Sc3Ru3Ge2As (P-62m); r²SCAN; shear modulus G 93.8 GPa; Young's modulus E 236 GPa; ν 0.26; D_calc 7.50 g/cm3; K 162 GPa; universal anisotropy 0.13
C8H8N6O3 (P-1); r2SCAN+rVV10; electron density-of-states effective mass 4.5 m_e; effective density of states in the conduction band at 300 K 2.4e+20 per cm³; splitting between the lowest and second-lowest conduction bands 0.18 eV; m_h 4.4 m_e; effective hole mass for density of states calculations 3.8 m_e; effective DOS N_v (T = 300 K) 1.9e+20 per cm³
AgSbH2F8 (P-1); r2SCAN+rVV10 shifted to the HSE06 gap; direct optical absorption onset E_onset at 1 μm⁻¹ 5.51 eV; calculated blueshift of the absorption onset from the bandgap 1.02 eV; direct optical absorption onset E_onset at 10 μm⁻¹ 8.00 eV; linear absorption coefficient (direct transitions, 589 nm) 0.00 per μm; limiting efficiency of a 0.5-micrometre-thick solar cell based on the direct absorption spectrum 0.0 %
Ca3Zn4Ge4 (Immm); r²SCAN; plasma frequency 3.34 eV; r.m.s. Fermi speed 6.25 ×10⁵ m/s; product of electrical resistivity ρ and carrier mean free path λ 29.0 ×10⁻¹⁶ Ω m²; minimum plasma frequency 1.40 eV; ω_p,max 4.04 eV; ρ_0λ along the best axis 20.2 ×10⁻¹⁶ Ω m²
Ba2UO5 (C2/c); r2SCAN shifted to the HSE06 gap with spin–orbit coupling; refractive index along the c axis at 589 nm 1.93; refractive index n along [010] at λ = 589 nm 1.98; refractive index at 589 nm normal to the bc plane 2.01
Bi2MgSnO6 (R3); r²SCAN; minimum Sn–O interatomic distance 2.03 Å; minimum Mg–O interatomic distance 2.05 Å; minimum Bi–O interatomic distance 2.27 Å
C14H12N2O3 (P-1); r2SCAN+rVV10; volume per atom 9 Å^3/atom
Mo5Cr4 (I4/mmm); r²SCAN; calculated band gap 0.0 eV